Calculated properties

compound, symmetry, case, method, remark, result, lab value
InGa3Se3S, P3m1, "neutral Se-on-S antisite, 32-atom cell, from the pure elements", PBE+D4, doubtful: it includes the strain energy of another functional's geometry, ΔE_f 0.28 eV, -
AlInO3, #194, "(10-10) surface plane, 5.6 Å film", PBE+D3, -, IP 6.00 eV, -
Pt2GeSi, -, "(100) film, about 8 Å thick ({110} on the underlying tetragonal axes), with Ta for the outermost Ge", r2SCAN, -, electronic density of states near the Fermi level (within about 0.2 eV) 0.358 states/eV per atom, -
TiSSe, #156, "sheet, 3 layers", PBE+D3(BJ), -, energy of cleavage 0.57 J/m^2, -
Sb2Se2Te, R-3m, "sheet, 3 layers", HSEsol, -, IP 5.34 eV, -
Hf4C3N, #166, -, r2SCAN, -, computed bandgap energy 0.00 eV, -
Ga5In2As7, #1, "neutral vacant arsenic site (VAs) (site 7 of 7), 28-atom cell", LDA, -, computed largest gap near E_F 0.385 eV; computed highest occupied to lowest unoccupied eigenvalue gap 0.000 eV, -
PtCo5, #10, "(001) surface plane, 12.2 Å film", PBEsol, -, magnetization M 1.53 μB/atom, -
Al2Ru, #164, -, PBE, -, electronic density of states near the Fermi level (within about 0.2 eV) 0.602 states/eV per atom, -
TiRu, -, "(110) film, about 9 Å thick, with Ir for the outermost Ru", LDA, -, work function φ 4.80 eV, -
rock-salt ScSb, #225, "(001) surface plane, 17.6 Å film", PBE, -, specific surface energy 0.53 J/m^2, -
MnFe2Si, Fm-3m, -, LDA, -, magnetization M 0.75 μB/atom, "saturation moment per atom = 0.44 μB (L21, spontaneous magnetisation at 4.2 or 5 K)"
Mo5W2, #12, "(001) surface plane, 10.5 Å film", r2SCAN+SOC, -, electronic density of states near the Fermi level (within about 0.2 eV) 0.813 states/eV per atom, -
Tl, #229, "(111) surface plane, 16.1 Å film", RPBE, doubtful: it includes the strain energy of another functional's geometry, specific surface energy 0.11 J/m^2, Tl (phase not stated): mean surface energy = 0.56 J/m² (553 K)
CdMg2O3, #71, "(010) surface plane, 6.7 Å film", PBE0@PBE, -, computed bandgap energy 3.95 eV, -
AlGa4As5, #8, -, MACE-MPA-0 (machine-learned potential), -, incompressibility 68 GPa, -
InAlSc2N4, #8, -, PET-OMat-S (machine-learned potential), -, transverse elastic wave velocity in the polycrystal 4.718 km s⁻¹; Debye temperature from elastic constants 697.3 K, -
BiSbTe3, #12, "neutral vacant bismuth site (VBi), 30-atom cell, from the pure elements", LDA, -, ΔE_f 2.34 eV, -
WSTe, #160, "sheet, 1 layer", MACE-MPA-0+D3(BJ) (machine-learned potential), -, energy of cleavage 0.69 J/m^2, -
CdO, #225, "neutral hydrogen in an interstitial position (H_i), 32-atom cell, Cd-rich", PBE, doubtful, ΔE_f 0.21 eV, -
Ni2GeSi, P21, -, MACE-MPA-0 (machine-learned potential), -, formation energy per atom -0.31 eV atom⁻¹, -
TiZr2HfO8, #6, "neutral vacant zirconium site (VZr) (site 1 of 2), 24-atom cell, from the pure elements", PBE, -, ΔE_f 13.73 eV, -
Al6Ni2IrRu3, #99, "zinc-on-nickel substitution (ZnNi) (site 2 of 2), 1 in 4", PBE, doubtful: it includes the strain energy of another functional's geometry, substitutional energy 1.15 eV, -
In3Al2N5, Cm, -, PET-OMat-S+D3(BJ) (machine-learned potential), -, formation energy per atom -0.59 eV atom⁻¹, -
GeBiSbTe4, #160, -, r2SCAN+rVV10, -, cell volume per atom 31.8 Å³/atom, -
NbTaLi2O6, #5, -, PBE, doubtful, electron effective mass 3.74 m_0, -
GaInO3, #161, "zinc-on-gallium substitution (ZnGa), 12.5% Zn", r2SCAN+D3(BJ), -, M_tot per cell 1 μB; largest local spin magnetic moment μ_spin 0.110 μB, -
Pb2Ge2Se2STe3, #8, -, LDA, -, electronic density of states near the Fermi level (within about 0.4 eV) 0.495 states/eV per atom, -
beta-Ga2Se3, -, "neutral vacant gallium site (VGa) (site 2 of 2), 30-atom cell", LDA, "doubtful: the moment doesn't fit the electron count, so bands are partly filled on this k-mesh", M_tot per cell 0.853 μB; largest local spin magnetic moment μ_spin 0.285 μB, -
Si5C4Sn, #1, -, GFN1-xTB (tight binding), -, electronic density of states near the Fermi level (within about 0.4 eV) 0.062 states/eV per atom, -
CuCo4, #71, "(001) surface plane, 18.2 Å film", PET-OMat-S (machine-learned potential), -, specific surface energy 2.53 J/m^2, -
Hg2CdSe3, #156, "(11-20) surface plane, 8.7 Å film", HSE06, -, CBM depth below vacuum 4.38 eV, -